DFT results

Task: estimate the GGA-PBEsol result for monoclinic KRb5Ag2Br4 (C2/m) (under uniaxial strain of -2.25% in the [100] direction).
Answer: electron effective mass 0.66 m_e

Task: estimate the PBEsol+D3(BJ) result for tetragonal CsNa2SbSe4 (I-42m) (under uniaxial strain of -0.8% in the [100] direction).
Answer: electron effective mass 0.38 m_e

Task: estimate the GGA-PBEsol result for tetragonal CaHfN2 (P4/nmm) (remark: doubtful).
Answer: electron effective mass 0.32 m_e

Q: What does SCC-DFTB+LJ (tight binding) give for C46H44N6O2 (P-1) (remark: doubtful)?
A: The electron effective mass is 5.51 m_e.

Q: What does WC give for trigonal SrPb2Te3 (P-3m1)?
A: The electron effective mass is 0.16 m_e.

Task: estimate the HLE17 result for C2F6Zn (P21/c) (at 2 GPa) (remark: doubtful).
Answer: electron effective mass 3.06 m_e

Q: What does SOGGA give for rhombohedral Al4C3 (R-3m)?
A: The electron effective mass is 0.33 m_e.

Task: estimate the r²SCAN result for orthorhombic Cs2Te3 (Cmc2_1) (under uniaxial strain of +2% in the [100] direction).
Answer: electron effective mass 0.42 m_e

Q: What does rVV10 give for rhombohedral COSe (R3m) (+4.5% (10-10) biaxial strain)?
A: The electron effective mass is 1.36 m_e.

Q: What does MS2 give for cubic Cs2PbHgCl6 (Fm-3m) (under uniaxial strain of -3.6% in the [111] direction) (remark: doubtful)?
A: The electron effective mass is 0.28 m_e.

Task: estimate the GGA-PBEsol result for cubic KBa2O6Br (Fm-3m).
Answer: electron effective mass 0.60 m_e

Task: estimate the HSE result for tetragonal Cu2GaAlS4 (I-4) (under uniaxial strain of -3% in the [110] direction).
Answer: electron effective mass 0.23 m_e

Task: estimate the LDA result for rhombohedral KLiNb2S6 (R3).
Answer: electron effective mass 1.03 m_e

Task: estimate the TASK result for tetragonal BaIn2O4 (I4/mmm) (using the SrIn2O4 cell parameters).
Answer: electron effective mass 0.35 m_e

Task: estimate the GGA-PBEsol result for monoclinic MgGaF5 (C2/c) (under biaxial strain of -3.6% in the (100) plane, other dimensions fixed).
Answer: electron effective mass 0.56 m_e

Q: What does rev-vdW-DF2 give for CdI2-type SnSe2 (+1.5% (10-10) biaxial strain) (remark: doubtful: the gap is so narrow that the bands may be inverted)?
A: The electron effective mass is 0.29 m_e.
As measured, unstrained SnSe2 (trigonal, P-3m1) has an electron mass of 2.9 m_e (density-of-states).

Task: estimate the GGA-PBEsol result for Hf2MoWO10 (Pm) (-0.5% biaxial strain in the (001) plane).
Answer: electron effective mass 0.89 m_e

Q: What does r²SCAN give for orthorhombic Tl2PdF3Br (Amm2)?
A: The electron effective mass is 0.94 m_e.

Task: estimate the r²SCAN result for Sr2P2O2Se3 (C2/m) (remark: doubtful).
Answer: electron effective mass 0.32 m_e

Q: What does GGA-PBEsol give for Cs2SO3 (P-3m1)?
A: The electron effective mass is 1.06 m_e.

Task: estimate the r²SCAN result for tetragonal NaAlSe2 (I-42d) (under uniaxial strain of +0.8% in the [110] direction).
Answer: electron effective mass 0.24 m_e

Q: What does N12-SX give for LaClAt2 (R3m) (+1% biaxial strain in the (0001) plane)?
A: The electron effective mass is 0.71 m_e.

Task: estimate the r2SCAN+D3(BJ) result for monoclinic C6H8P2O4S (P2_1/m) (remark: doubtful).
Answer: electron effective mass 3.20 m_e

Q: What does rVV10 give for C20H24N4O10 (P-1) (remark: doubtful: the cell isn't fully relaxed)?
A: The electron effective mass is 4.67 m_e.